| Compound | Space group | Case | Functional | Remark | ΔEf [eV] |
|---|---|---|---|---|---|
| In₃GaAl₄N₈ | P4̄, no. 81 | neutral antisite Ga on the In sublattice (Ga_{In}) (site 2 of 2), 32-atom cell, from the pure elements | LDA | doubtful: it includes the strain energy of another functional's geometry | -0.92 |
| Ti₄SiC₂As | P6̄m2, no. 187 | neutral missing Si atom (v_{Si}), 32-atom cell, from the pure elements | r2SCAN | - | 2.13 |
| TiV2Si6 | C222 | neutral Si vacancy (next to 5 Si, 1 Ti and 4 V), 36-atom cell, from the pure elements | PBEsol | - | 3.00 |
| cubic copper chromite | - | neutral interstitial H (Hᵢ), 28-atom cell, from the pure elements | PBEsol | - | 0.15 |
| In₃Ga₃As₄Sb₂ | Pm, no. 6 | neutral antisite In on the Ga sublattice (In_{Ga}) (site 2 of 3), 24-atom cell, from the pure elements | r2SCAN | - | 0.04 |
| ordered CdSe₀.₅Te₀.₅ | P4̄m2, no. 115 | neutral native Cd interstitial (Cdᵢ), 32-atom cell, from the pure elements | MACE-MPA-0 (machine-learned potential) | - | 1.45 |
| ScIn2CrS6 | R3 | neutral Li interstitial, 40-atom cell, from the pure elements | HSE06 | doubtful: it includes the strain energy of another functional's geometry | -1.00 |
| Ga6P3As2Sb | Pmm2 | neutral Ga vacancy (site 3 of 6), 24-atom cell, from the pure elements | SCAN+rVV10 | doubtful: it includes the strain energy of another functional's geometry | 4.06 |
| Sn₂GeSe₃ | P3m1, no. 156 | neutral missing Se atom (v_{Se}) (site 3 of 3), 24-atom cell, from the pure elements | r2SCAN | doubtful: it includes the strain energy of another functional's geometry | 1.96 |
| Pb₇S₂Se₂Te₃ | C2/m, no. 12 | neutral missing Te atom (v_{Te}) (site 2 of 2), 42-atom cell, from the pure elements | PBEsol | - | 2.01 |
| Pd₇Ag₆ | R3̄m, no. 166 | neutral missing Ag atom (v_{Ag}) (8-fold site), 52-atom cell, Pd-rich | PBEsol | - | 1.34 |
| Mg₃Cd₃Zn₂O₈ | C2/m, no. 12 | neutral missing O atom (v_{O}) (site 3 of 4), 32-atom cell, from the pure elements | r2SCAN | - | 4.16 |